First-principles data

* C16H19NO [P-1]: r2SCAN+rVV10 energy offset between the first and second valence bands 0.01 eV
* Y2Sc4Se9 [P-3c1]: r2SCAN+rVV10 energy offset between the first and second valence bands 0.02 eV
* In2Zn2O5 [R3m]: r²SCAN energy offset between the first and second valence bands 0.00 eV
* SiO2 [C222]: r²SCAN energy offset between the first and second valence bands 0.00 eV